Computed values

one K atom on a free-standing octahedral (1T) HfSe2 monolayer missing one Se atom from its upper face (adatom binding site reached from the lower side) was studied in r2SCAN+rVV10, where its Bader charge of K equals 0.89 e, its Hirshfeld magnetic moment of K equals 0.00 μ_B, its M_tot equals 1 μ_B and its nearest-neighbor K–Se distance equals 3.19 Å.
Within hybrid DFT (HSE06), the nitrogen-platinum pair (NSi–PtSi) in elemental silicon (charge 0, spin 1/2, about C1 symmetry, nucleus: Si with 4 Si at 2.35 to 2.38 Å, 3.81 Å from the atom with the most spin) (remark: this charge is never the stable one) is found to have a spin-up minus spin-down electron count in the atom's Voronoi cell of 0.039 electrons, a spin-up minus spin-down s occupation in the atom's PAW sphere of 0.004 electrons, a local p-channel spin population (PAW-sphere projection) of 0.011 electrons and a Nd↑ − Nd↓ in the atom's PAW sphere of 0.002 electrons.
one Ru atom on free-standing monolayer 1H-TaS2 with two S vacancies, one in each face and as close as they can be (where it lands) was studied in rev-vdW-DF2, where its Bader charge of Ru equals -0.73 e, its Hirshfeld magnetic moment of Ru equals 0.00 μ_B, its M_tot equals 0 μ_B and its nearest-neighbor Ru–Ta distance equals 2.41 Å.
the gas-phase dissociative ionization e⁻ + TiCp(NH2) → TiCp⁺ + NH2 + 2 e⁻ was studied in CCSD(T)//ωB97X-D3(BJ) (remark: not checked against measurements), where its Eth (thermochemical, 0 K) equals 9.92 eV.
An O atom (neighbours Ga at 1.86 Å (which has 4 O), Zn at 1.95 Å (4 O), In at 2.09 Å (4 O)) in amorphous InGaZnO4 (cooled at 270 K/ps) (defect-free, quenched sample 2, 1 eV broadening, energy scale calibrated to ZnO's measured peak) was studied in r2SCAN with half a core hole (remark: such values missed their lab check; a learned potential made the glass), where its O K-edge absorption onset at a cross section of 0.25 Mb equals 532.25 eV, its absorption-weighted mean photon energy ⟨E⟩ at the O K edge from 528 to 548 eV equals 538.70 eV and its O K-edge NEXAFS peak energy (sole peak) equals 535.1 eV.
the reaction Rh(C2H4)2(acac)* → Rh(C2H4)(acac)* + C2H4* on Rh(111) (acac: acetylacetonate) was studied in harmonic transition-state theory on RPBE//rev-vdW-DF2 (remark: it probably has a faster way to split; DFT didn't follow the whole path; the reactant is unbound in this method, so this means little), where its decadic logarithm of the forward rate coefficient in s⁻¹ at 200 °C equals 8.0, its decadic logarithm of the forward rate coefficient in s⁻¹ at 300 °C equals 8.9 and its decadic logarithm of the forward rate coefficient in s⁻¹ at 400 °C equals 9.5.
the gas-phase reaction InF → In + F was studied in a collision-limit estimate on CCSD(T)//PBE0-D3(BJ) (remark: not checked against measurements; spin-orbit coupling is treated only roughly), where its log10(k∞,max/s⁻¹) at 200 °C equals -42.0, its log10(k∞,max/s⁻¹) at 300 °C equals -32.0 and its log10(k∞,max/s⁻¹) at 400 °C equals -25.0.
The vacancy-mediated Si self-diffusion jump in orthorhombic titanium disilicide (space group Fddd) (jump vector 0.25a + 0.07b + 0.25c, length 2.52 Å, where a is the shortest and c the longest cell edge) was studied in DFT (PBEsol) (remark: not checked against measurements), where its activation barrier for the jump equals 0.74 eV.
Within LAK on r2SCAN geometries, a Ga atom (neighbours O at 1.84, 1.90, 1.91 and 2.00 Å; nearest metal Ga at 2.88 Å; 2.26 Å from the defect) at an O vacancy (charge +2; the missing O was bonded to 3 Ga; nearest metals Ga at 2.3 Å, Ga at 2.4 Å, Ga at 2.7 Å, Ga at 3.0 Å and Ga at 3.3 Å) in amorphous Ga2O3 (remark: such values missed their lab check; a learned potential made the glass) is found to have a ⁷¹Ga quadrupolar coupling constant C_Q of 52.0 MHz and an asymmetry ηQ of the quadrupole coupling tensor of 0.38.
Within ωB97M-V//ωB97X-D3(BJ), C(OH)(g) + e⁻ → C(g) + OH⁻(g) (remark: not checked against measurements) is found to have an Eth (thermochemical, 0 K) of 3.88 eV.
Within RPBE-D3//r2SCAN+rVV10, SiI4/hydroxylated m-HfO2(-111), OH density 2.3 nm⁻² terminal and 2.3 nm⁻² bridging (molecularly adsorbed at 0.76 per nm²) (remark: not checked against measurements; partly dissociated, with a bond stretched by over 18%; at best metastable, as a reacted form is lower in r2SCAN+rVV10) is found to have an E_ads (negative for stable adsorption) of -0.97 eV.
Within r2SCAN+rVV10, V single atom on pristine 1H-phase MoS2 monolayer, free-standing (saddle-point geometry for through-sheet diffusion) is found to have an absolute out-of-plane displacement from the sheet mid-plane of 0.60 Å, a Bader charge of V of 1.19 e, a Hirshfeld magnetic moment of V of 0.25 μ_B, a M_tot of 1 μ_B, a nearest-neighbor V–S distance of 2.19 Å and a nearest-neighbor V–Mo distance of 2.27 Å.
Within rev-vdW-DF2//r2SCAN+rVV10, a full inhibitor layer of methanethiol (bound by MeSH → CH3S* + ½ H2) on bare Ru(0001) (1.57 nm² cell, 6.3 molecules per nm²) (remark: r2SCAN+rVV10 missed its lab check on layers' densities and losses) is found to have an average ΔE of reaction per molecule of -1.93 eV and a reaction energy of re-inserting the least stable molecule into the layer of -1.49 eV.
Within RPBE//r2SCAN+rVV10, the reaction Cu* + 2 Cl* + NH3(g) → Cu vacancy + CuCl2(NH3)(g) at a top Cu atom (originally bonded to 4 Cl) on CuCl2(001) (1.67 nm² cell) (remark: not checked against measurements; a lower magnetic state may exist; its electronic state is in doubt) is found to have an overall reaction energy per atom removed of 0.41 eV.
An O atom (neighbours In at 2.08 Å (which has 5 O), In at 2.28 Å (6 O), In at 2.32 Å (6 O), In at 2.52 Å (6 O)) in amorphous In2O3 (quenched structure 2, no defects, broadening of 1 eV, energy axis shifted so the ZnO peak matches experiment) was studied in r2SCAN with a full core hole (remark: not checked against measurements; a learned potential made the glass), where its O K-edge XAS cross section at the maximum of the sole peak equals 0.92 Mb.
A Zn atom (bonded to 4 O; 3.62 Å from the defect) at an O vacancy holding one H (charge -1; as H on metal; the missing O was bonded to 1 In, 1 Ga and 1 Zn; nearest metals Zn at 1.9 Å, In at 2.2 Å, Ga at 2.4 Å, Ga at 3.0 Å and Ga at 3.4 Å) in amorphous indium gallium zinc oxide with an atomic ratio of In:Ga:Zn = 2:1:1 was studied in DFT (r2SCAN) (remark: not checked against measurements; a learned potential made the glass; metals trap two of the electrons, and in HSE06 such forms are almost never as stable as charge +1; includes a lasting rearrangement of the glass; without the cell's charged background, about 0.2 eV higher per unit of positive charge; with the core hole its sign may differ), where its initial-state ΔBE(Zn 1s) vs. the Zn mean in the defect-free film equals -0.20 eV and its ΔEB(Zn 1s, initial state) with respect to the same site in the defect-free cell equals -0.27 eV.
a regular Al-O bond near the interface of amorphous ZrO2 on amorphous Al2O3 (1.0 Å into the amorphous Al2O3 from interface 1, total charge 0, reaction: among the atoms of Al-O + HF, a step that breaks Zr-F, Zr-F, O-Al, O-H and Al-O and forms O-H, Al-F and Al-F) was studied in r2SCAN+rVV10 + transition-state theory with a kT/h prefactor (remark: one path at one site in one model; a more direct path may be much lower; an end point may not be fully relaxed; not checked against measurements), where its log₁₀ of the forward reaction rate (s⁻¹) including zero-point energy at 125 °C equals -5.5, its log₁₀ of the forward reaction rate (s⁻¹) including zero-point energy at 400 °C equals 2.2, its log10 k_−1 (k_−1 in s⁻¹, reverse step, ZPE-corrected) at 125 °C equals -7.3 and its log10 k_−1 (k_−1 in s⁻¹, reverse step, ZPE-corrected) at 400 °C equals 1.2.
1-hexyne adsorbed on clean (111) surface of copper (slab cell with a surface area of 0.88 nm²) was studied in r2SCAN+rVV10, where its Δμ per cell on adsorption (positive for positive end outward) equals 0.39 e Å, its work function change ΔΦ on adsorption equals -0.79 eV, its zero-point correction to the adsorption energy, ΔE_ZPE equals 0.00 eV and its ΔS_ads^harm at 250 °C, 1 bar equals -206 J/(mol K).
Within r2SCAN+rVV10, an N atom (bonded to 3 H, and to Al of the surface) of intact adsorbed NH3 on amorphous Al2O3 with 7.2 OH per nm² (coverage 0.90 per nm²) (remark: one small patch, and a learned potential made the glass; the surface is metastable, as it has a lower form) is found to have a min. N-H bond distance of 1.01 Å, a d_max(N–H) of 1.02 Å, an adsorbate–surface N–Al bond length of 2.04 Å and a height above the topmost non-hydrogen atom of the adsorbate-free surface of 0.0 Å.
One Xe atom in hydrogenated amorphous silicon carbonitride (SiCN:H) with 21% H (modelled as Si46N32C26H28) (at one cell's bottleneck, in a ring of 11 Si, 5 C and 6 N atoms, centred 1.83 Å from the nearest atom of the undisturbed glass, closest contact Xe to H 2.49 Å) was studied in r2SCAN on r2SCAN+rVV10 geometries (remark: not checked against measurements; the glass is a bond-switching model; counted from a lower form of the glass), where its energy barrier for diffusion along the easiest path through the glass (highest point minus lowest-energy site) equals 1.83 eV.
A substitutional platinum impurity (PtGe) in germanium (net magnetization 0 μB (q = 0), 1 μB (q = -1)) was studied in HISS (remark: the spin is unsure; the carrier changes its orbital on the way; from an extrapolated curve; such barriers missed their lab check, and real ones can be far lower), where its classical electron trapping barrier from configuration-coordinate potential energy curves, defect charge 0 before capture equals 0.37 eV.
Within hybrid DFT (HSE06), a tin vacancy (VSn) in tetragonal rutile tin(IV) oxide (charge -1, spin 1/2, about C1 symmetry, nucleus: Sn with 6 O at 2.00 to 2.26 Å, 3.07 Å from the atom with the most spin) (remark: the state is in doubt; the isotropic part lacks core polarization) is found to have an isotropic component of the tin-119 hyperfine tensor of 50.8 MHz and a ¹¹⁹Sn dipolar hyperfine coupling T (A∥ = a_iso + 2T) of -2.25 MHz.
Within hybrid DFT (HSE06), Sn migration by the interstitial mechanism in wurtzite GaN (space group P63mc) (path: the lowest for long-range travel within one plane, charge +2) (remark: not checked against measurements) is found to have an Em of 1.28 eV.
Within DFT (r2SCAN), the asymmetric Σ3 [1-10] tilt boundary in NaCl-type TiN with (771) of one grain facing (113) of the other is found to have a largest interstitial void radius, measured to the nearest nucleus of 2.01 Å.